First-principles data

formula, system, method, remark, result
bare AlN(10-10), "ordered monolayer of the alcohol C4H10O (R-OH → RO* + H*, R = butyl, H* on a surface anion), 4.32 molecules per nm², 2 per cell", rev-vdW-DF2, this kind of calculation missed its lab check; such changes were mostly too negative, "change in work function after coating, taken as the vacuum-level step with band bending neglected -0.20 eV"
clean Ni(111), "ordered monolayer of the amine C8H19N (R-NH2 → RNH2*, R = octyl), 3.85 molecules/nm², 1 per cell", r2SCAN+rVV10 on rev-vdW-DF2 geometries, this kind of calculation missed its lab check; such changes were mostly too negative, work function shift ΔΦ on coating -2.65 eV
clean Ir(111), "ordered monolayer of the alcohol C18H38O (R-OH → RO* + ½ H2, R = octadecyl), 3.93 molecules/nm², 1 per cell", optB88-vdW on rev-vdW-DF2 geometries, this kind of calculation missed its lab check; such changes were mostly too negative; noisy by about 0.05 eV, work function shift ΔΦ on coating -1.22 eV
clean Cu2O(111), "ordered monolayer of the amine C10H6F17N (R-NH2 → RNH2*, R = 1H,1H,2H,2H-perfluorodecyl), 2.15 molecules/nm², 2 per cell", BEEF-vdW on rev-vdW-DF2 geometries, this kind of calculation missed its lab check; such changes were mostly too negative; a non-stoichiometric surface may be more stable; includes a rearrangement of the surface, "change in work function after coating, taken as the vacuum-level step with band bending neglected -1.33 eV"
clean Ag(111), "ordered monolayer of the alcohol C12H26O (R-OH → RO* + ½ H2, R = dodecyl), 4.63 molecules/nm², 1 per cell", rev-vdW-DF2, this kind of calculation missed its lab check; such changes were mostly too negative, work function shift ΔΦ on coating -0.87 eV
clean Cu(110), "ordered monolayer of the thiol C6H6S (R-SH → RS* + ½ H2, R = phenyl), 4.46 molecules/nm², 2 per cell", r2SCAN+rVV10 on rev-vdW-DF2 geometries, this kind of calculation missed its lab check; without the metal adatoms that real thiolates bind; such changes were mostly too negative; a thicker slab binds a little more weakly, work function shift ΔΦ on coating -0.63 eV
clean Pt(111), "ordered monolayer of the phosphonic acid C12H27O3P (R-PO(OH)2 → RPO3* + H2, R = dodecyl), 5 molecules/nm², 1 per cell", r2SCAN+rVV10 on rev-vdW-DF2 geometries, this kind of calculation missed its lab check; such changes were mostly too negative, work function shift ΔΦ on coating -1.64 eV
"bare tetragonal SrTiO3(001), SrO-ended", "ordered monolayer of the amine C12H27N (R-NH2 → RNH2*, R = dodecyl), 3.3 molecules/nm², 1 per cell", optB88-vdW on rev-vdW-DF2 geometries, this kind of calculation missed its lab check; such changes were mostly too negative, "change in work function after coating, taken as the vacuum-level step with band bending neglected 0.19 eV"
clean Au(111), "ordered monolayer of the amine C6H7N (R-NH2 → RNH2*, R = phenyl), 3.92 molecules/nm², 2 per cell", r2SCAN+rVV10 on rev-vdW-DF2 geometries, this kind of calculation missed its lab check; such changes were mostly too negative; without the herringbone reconstruction; not every molecule is bonded to the surface, work function shift ΔΦ on coating -1.33 eV
bare monoclinic ZrO2(001), "ordered monolayer of the alcohol C18H38O (R-OH → RO* + H*, R = octadecyl, H* on a surface anion), 2.48 molecules per nm², 2 per cell", optB88-vdW on rev-vdW-DF2 geometries, this kind of calculation missed its lab check; such changes were mostly too negative; the surface may rebuild to a lower form, "change in work function after coating, taken as the vacuum-level step with band bending neglected -1.13 eV"
bare rutile GeO2(110), "ordered monolayer of the carboxylic acid C13H26O2 (R-COOH → RCOO* + H*, R = dodecyl, H* on a surface anion), 4.2 molecules/nm², 3 per cell", rev-vdW-DF2, "this kind of calculation missed its lab check; sensitive to the slab's thickness; such changes were mostly too negative; protons moved, so the layer isn't quite the equation's product", "change in work function after coating, taken as the vacuum-level step with band bending neglected -2.49 eV"
clean Al(111), "ordered monolayer of the carboxylic acid C13H23F3O2 (R-COOH → RCOO* + ½ H2, R = 12,12,12-trifluorododecyl), 4.84 molecules/nm², 1 per cell", r2SCAN+rVV10 on rev-vdW-DF2 geometries, this kind of calculation missed its lab check; such changes were mostly too negative; a thicker slab binds a little more weakly, work function shift ΔΦ on coating -0.24 eV